{"formula": "LaIrSiO", "sg": "P4/nmm", "xc": "MACE-MPA-0 (machine-learned potential)", "remark": "without LO-TO splitting", "highest-frequency Γ mode without LO–TO splitting [cm^-1]": 594}
{"formula": "RbNaZnSe2", "sg": "I-4m2", "xc": "PET-OMat-S (machine-learned potential)", "remark": "without LO-TO splitting", "highest-frequency Γ mode without LO–TO splitting [cm^-1]": 268}
{"formula": "TiSnPtS₆", "sg": "R3", "xc": "HSE06+D3(BJ)", "volume per atom [Å³ per atom]": 20}
{"formula": "TiNi₄Cu", "sg": "F4̄3m", "case": "on the lattice of ScNi4Cu", "xc": "revTPSS", "remark": "doubtful", "density of states within about 0.2 eV of the Fermi energy [states/eV per atom]": 0.658}